Within optB88-vdW//rev-vdW-DF2, the step in which adsorbed CCHCH(O)CHCC and adsorbed O react to give adsorbed CCHCH(O)CCC and adsorbed OH on Ru(10-11) (remark: not checked against measurements) is found to have an energy of reaction with all species adsorbed separately of 1.00 eV.
the step in which adsorbed MoOCl3 and adsorbed Zn react to give adsorbed MoOCl2 and adsorbed ZnCl on Mo(110) was studied in RPBE//rev-vdW-DF2 (remark: this method puts whole depositions too far uphill), where its energy of reaction with all species adsorbed separately equals -0.04 eV.